With MACE-MPA-0 (machine-learned potential), we obtain for Ta3CB2 in Amm2, #38 a Voigt–Reuss–Hill shear modulus of 100.2 GPa, a Hill-averaged Young's modulus of 260.1 GPa, a Poisson's ratio (Voigt–Reuss–Hill average) of 0.298, a longitudinal wave velocity of the polycrystalline aggregate of 5.098 km/s, an isotropic aggregate VS of 2.733 km/s and a Debye temperature from elastic wave velocities of 398.0 K.

Calculations on MgCoTe2 in P-4m2, #115 with MACE-MPA-0 (machine-learned potential) (remark: not the ground state) yield a Voigt–Reuss–Hill shear modulus of 14.54 GPa, a Hill-averaged Young's modulus of 38.62 GPa, an elastic stiffness constant C11 of 63.44 GPa, an elastic stiffness constant C12 of 19.81 GPa, an elastic stiffness constant C13 of 30.44 GPa and an elastic stiffness constant C33 of 49.50 GPa.

Calculations on Sn3Ge2C9 in R3m, #160 with PET-OMat-S (machine-learned potential) yield a Voigt–Reuss–Hill shear modulus of 40.76 GPa, a Hill-averaged Young's modulus of 109.1 GPa, an elastic stiffness constant C11 of 243.3 GPa, an elastic stiffness constant C12 of 102.2 GPa, an elastic stiffness constant C13 of 36.59 GPa and an elastic stiffness constant C33 of 195.6 GPa.

Experiment gives AlSb (F-43m) a shear modulus of 33 GPa (polycrystal, 298 K), a Young's modulus of 83 GPa (polycrystal, 298 K), a C11 of 89.39 GPa (sphalerite, 300 K, ultrasonic wave propagation), a C12 of 44.3 GPa (cubic ZnS structure) and a C44 of 41.55 GPa (sphalerite, 300 K, ultrasonic wave propagation). Calculations on AlSb in F-43m with DFT (PBEsol) yield a Voigt–Reuss–Hill shear modulus of 29.18 GPa, a Hill-averaged Young's modulus of 74.19 GPa, an elastic stiffness constant C11 of 80.95 GPa, an elastic stiffness constant C12 of 40.57 GPa and an elastic stiffness constant C44 of 37.35 GPa.

With PET-MAD-S 1.6 (machine-learned potential), we obtain for TiPdSi2 in Pmc2_1, #26 a Voigt–Reuss–Hill shear modulus of 36.67 GPa and a Hill-averaged Young's modulus of 101.2 GPa.

With Stillinger-Weber (force field), we obtain for ordered Hg0.5Zn0.5Te in R3m, #160 a Voigt–Reuss–Hill shear modulus of 17.09 GPa, a Hill-averaged Young's modulus of 45.82 GPa, an elastic stiffness constant C11 of 78.08 GPa, an elastic stiffness constant C12 of 38.24 GPa, an elastic stiffness constant C13 of 32.88 GPa and an elastic stiffness constant C33 of 69.31 GPa.

Calculations on ordered CuIn0.5Ga0.5O2 in P-3m1, #164 with DFT (r2SCAN) yield a Voigt–Reuss–Hill shear modulus of 46.06 GPa, a Hill-averaged Young's modulus of 125.6 GPa, an elastic stiffness constant C11 of 203.9 GPa, an elastic stiffness constant C12 of 92.42 GPa and an elastic stiffness constant C13 of 110.7 GPa.

Calculations on MnPtGe in P6_3/mmc, #194 with PET-OMat-S (machine-learned potential) yield a Voigt–Reuss–Hill shear modulus of 30.68 GPa, a Hill-averaged Young's modulus of 84.10 GPa, an elastic stiffness constant C11 of 202.0 GPa, an elastic stiffness constant C12 of 136.2 GPa, an elastic stiffness constant C13 of 69.02 GPa and an elastic stiffness constant C33 of 110.4 GPa.